DFT results

Compound	Symmetry	Theory	Remark	Magnetic moment per atom [μB/atom]
Y3B	Cmcm	r²SCAN	the magnetic order is undecided	0.1